Calculated properties

When a hexagonal wurtzite Al0.75Y0.25N(0001) slab between the N-terminated (111) surfaces of two ZrN electrodes shorted together (8 cation planes thick, ordered alloy with zigzag chains of the rarer cation, rock-salt ZrN strained to fit the film, single domain, at the interface that the polarization points away from) is calculated with r2SCAN+rVV10 (remark: not checked against measurements; an electrode reconstructed; an interface reacted; the film reconstructed here), the areal density of contacts from the film's Al to the electrode's Zr is 16.1 per nm², the shortest length of contacts from the film's Al to the electrode's Zr is 2.72 Å, the mean length of contacts from the film's Al to the electrode's Zr is 3.12 Å, the areal density of contacts from the film's Y to the electrode's Zr is 24.2 per nm², the shortest length of contacts from the film's Y to the electrode's Zr is 3.47 Å and the mean length of contacts from the film's Y to the electrode's Zr is 3.79 Å.